First-principles data

| compound | symmetry | system | theory | remark | E$_{surf}$ [J m-2] |
|---|---|---|---|---|---|
| terbium platinum germanide Tb₂PtGe₃ | P6/mmm | (20-21)-oriented surface | r2SCAN meta-GGA | - | 0.94 |
| Cr$_5$Ga(10$\bar{1}$0) surface | P$\bar{3}$m1 | - | r2SCAN meta-GGA | - | 2.40 |
| CoPt$_3$(111) surface | Pm$\bar{3}$m | - | r2SCAN meta-GGA | - | 1.73 |
| C54 TiGe2 | Fddd | (010) surface | r2SCAN meta-GGA | - | 1.31 |
| RhSr$_2$(110) surface | Fm$\bar{3}$m | - | r2SCAN meta-GGA | - | 0.55 |
| Co$_5$MgTi$_4$(0001) surface | R$\bar{3}$m | - | r2SCAN meta-GGA | - | 2.13 |
| CuMnZr$_4$(101) surface | I422 | - | r2SCAN meta-GGA | - | 1.73 |
| Li$_6$O$_7$Ti$_2$(11$\bar{2}$) surface | C2/c | - | r2SCAN meta-GGA | - | 0.85 |
| LaMg$_2$Ni$_9$(0001) surface | R$\bar{3}$m | - | r2SCAN meta-GGA | - | 1.89 |
| K2NaAlO3 | C2/m | (010) surface | r2SCAN meta-GGA | - | 0.58 |
| CaNaP(110) surface | F$\bar{4}$3m | - | r2SCAN meta-GGA | - | 0.67 |
| Zn3Al2Te6 | R3 | (02-21) surface | r2SCAN meta-GGA | - | 0.41 |
| OTi$_6$(11$\bar{2}$4) surface | P$\bar{3}$1c | - | r2SCAN meta-GGA | - | 2.31 |
| L12 Rh$_3$Ta(110) surface | - | - | r2SCAN meta-GGA | - | 2.89 |
| Zr2Si | I4/mcm | (312) surface | r2SCAN meta-GGA | - | 2.13 |
| Cu$_3$NaNi$_4$O$_{12}$(321) surface | Im$\bar{3}$ | - | r2SCAN meta-GGA | - | 1.58 |
| Ba$_2$CdTe$_3$(101) surface | Pnma | - | r2SCAN meta-GGA | - | 0.36 |
| NaBH4 | Pnma | (001) surface | r2SCAN meta-GGA | - | 0.14 |
| spinel Cu$_2$GeO$_4$(112) surface | - | - | r2SCAN meta-GGA | - | 1.22 |
| Ni$_4$ScSi(201) surface | Cmmm | no spin | r2SCAN meta-GGA | - | 2.17 |
| orthorhombic FeSi$_2$(211) surface | - | no spin | r2SCAN meta-GGA | - | 2.19 |
| AuPb$_4$Rb$_3$(010) surface | Pmmn | - | r2SCAN meta-GGA | - | 0.21 |
| gibbsite (AlH$_3$O$_3$) | - | (101) slab | r²SCAN+rVV10 | - | 0.62 |
| Cs3NaPb4 | Cmcm | (010) surface | r2SCAN meta-GGA | - | 0.19 |
| BFeMn(001) surface | C2/m | - | r2SCAN meta-GGA | - | 2.33 |
| Ba2ScSbO6 | Fm-3m | (210) surface | r2SCAN meta-GGA | - | 1.40 |
| MgZn2-type ScTc$_2$(10$\bar{1}$2) surface | - | - | r2SCAN meta-GGA | - | 2.40 |
| orthorhombic PSi(023) surface | Cmc2$_1$ | - | r²SCAN+rVV10 | may be polar | 0.55 |
| F$_6$Li$_2$Pb(20$\bar{2}$1) surface | P$\bar{3}$1m | - | r2SCAN meta-GGA | - | 0.46 |
| Cl$_4$MgNa$_2$(101) surface | Pbam | - | r2SCAN meta-GGA | - | 0.27 |
| Ca2Zn7Al | P-4m2 | (111) surface | DFT (PBEsol) | perhaps lowered by a distortion | 1.03 |
| Pt$_6$Si$_5$(20$\bar{1}$) surface | P2$_1$/m | - | r2SCAN meta-GGA | - | 1.67 |